Computed values

Formula & Space group & Method & Result \\
\hline
lanthanum yttrium scandium oxide (LaYSc$_{2}$O$_{6}$) & Pmc2$_{1}$ & r2SCAN & heat of formation -3.84 eV per atom \\
CoPd11Si6 & Amm2 & r2SCAN & shear modulus μ 49 GPa; Young's modulus 136 GPa \\
K3RbSi4 & P-43n, no. 218 & LAK & magnetization M 0.00 μ_B/atom \\
magnesium tungsten molybdenum selenide (MgWMo$_{2}$Se$_{6}$) & P$\bar{1}$ & r²SCAN+rVV10 & average volume per atom 20.4 A^3/atom \\